{"formula": "gas-phase ion-pair formation e⁻ + 1-C4F8 → CF2CFCF2CF2⁺ + F⁻ + e⁻", "case": "parent molecule: octafluoro-1-butene", "xc": "r²SCAN-D4//ωB97X-D3(BJ)", "remark": "not checked against measurements", "reaction threshold energy from thermochemistry at 0 K [eV]": 10.40}
{"formula": "the reaction AlHI2* → AlHI* + I* on Al/Ir-terminated IrAl(110)", "xc": "rev-vdW-DF2", "remark": "this method missed its lab check; the barrier may be too low, as DFT didn't follow the whole path", "transition-state energy referenced to the vapour-phase reactant [eV]": -3.05}